PBEsol ΔSCF on r²SCAN+rVV10 geometries predicts that a surface Rh atom (bonded to 9 Rh, and to Cl of the adsorbate; level with the adsorbate-free surface's top heavy atom; one of 6 alike) beside reacted MoOCl4 (split into Cl2MoO (on Rh) and 2 × Cl (on Rh)) on bare Rh(111) surface (coverage 1.01 per nm²) (remark: its lab check passed, but had no case like this; other products may be lower) has a Rh 3d5/2 core-level binding energy relative to EF (calibrated against one experimental peak) of 306.93 eV and a Rh 3d5/2 binding energy shift relative to the substrate peak of -0.29 eV.